- Tl$_{4}$Ta$_{2}$S$_{11}$ (space group P$\bar{1}$), (010) surface plane, terminated by S over Tl (out of TlS), S, S, S (out of TlS), Ta and S, from the bulk band edges: r2SCAN+rVV10 electron affinity 3.49 eV
- ordered Sn$_{0.75}$Ge$_{0.25}$O$_{2}$ (space group Immm), (011) surface plane, terminated by 2 O over 2 Sn, from the bulk band edges: r²SCAN electron affinity 6.62 eV
- BaSi$_{6}$N$_{8}$ (space group Imm2), (110) surface plane, terminated by a half layer of Ba over N, from the bulk band edges: HSE electron affinity 0.26 eV
- RbEr2Cu3S5 (space group Cmcm), (130) surface, ending in Cu over Rb, from the bulk band edges: r²SCAN (remark: 4f levels left out) electron affinity 2.53 eV